- SiO2(101) surface in the α-cristobalite phase with a silanol number of 4.9 OH/nm² (single silanols), etch step (*NH)2(*O)SiF + HF(g) + H2O(g) → (*NH)2SiF2 + *OH + H2O(g) (HF breaking the Si-O back bond, with H2O as the proton's relay; NH in place of two of the site's O neighbours), 1.63 nm² supercell: transition-state theory on HSE06-D3(BJ)//r²SCAN+rVV10 with a ωB97M-V cluster correction (remark: r2SCAN+rVV10 missed its lab check on barriers; a lower path may exist) log10 of the rate constant of crossing the barrier in s⁻¹ (from the adsorbed state, 25 °C) -21.3, log10 of the rate constant of crossing the barrier in s⁻¹ (from the adsorbed state, 250 °C) -7.5, log10 of the rate constant of crossing the barrier in s⁻¹ (from the adsorbed state, 600 °C) -0.2